Simulation summary

1. bare amorphous InGaZnO4, surface Ga atom (bonded to 3 O, and to Cl of the adsorbate; 1.9 Å below the adsorbate-free surface's top heavy atom) beside reacted SiH2Cl2 (split into ClH2Si (on O and Zn) and Cl (on Ga)), coverage 0.86 per nm²: r2SCAN ΔSCF on r2SCAN+rVV10 geometries (remark: its lab check passed, but had no case like this; one small patch, and a learned potential made the glass; other products may be lower) ΔBE(Ga 2p3/2) vs. the substrate peak 0.32 eV, initial-state part of BE(Ga 2p3/2) − BE(substrate Ga 2p3/2) 0.14 eV, final-state component of the Ga 2p3/2 CLS (referenced to the substrate line) 0.18 eV
2. clean GaN(10-10), surface Ga atom (bonded to 3 N, and to C of the adsorbate; 0.2 Å above the adsorbate-free surface's top heavy atom) beside reacted SiMe3Cl (split into C2H6ClSi (on Ga and N) and CH3 (on Ga)), adsorbed at an areal density of 1.01/nm²: PBEsol ΔSCF on r2SCAN+rVV10 geometries (remark: its lab check passed, but had no case like this; other products may be lower) ΔBE(Ga 2p3/2) vs. the substrate peak 0.37 eV